First-principles data

When TiRuIrIn [P4_2/mmc] is calculated with r²SCAN, the formation energy per atom is -0.6 eV per atom.